gaseous BaO, name: barium monoxide by binary-encounter-Bethe (BEB) theory on Hartree-Fock orbitals with an ωB97M-V threshold (remark: not checked against measurements; too low, as an outer core shell is left out) -> electron-impact ionization rate coefficient (Maxwellian electrons, kT = 2 eV) 2.1e-15 m³/s